orthorhombic RbFe2SeS2 in No. 63 by r²SCAN => theoretical density 3.74 g/cc, signed distance to the hull of all other phases (positive above) 6 meV per atom, E_coh per atom 3.97 eV per atom
trigonal AgAsP2S6 in No. 163 by r²SCAN+rVV10 => net magnetic moment μ 0.0 μ_B/atom